Q: What does r²SCAN+rVV10 give for orthorhombic Tl4CsSb2 (Cmmm)?
A: The formation energy is -0.17 eV/atom.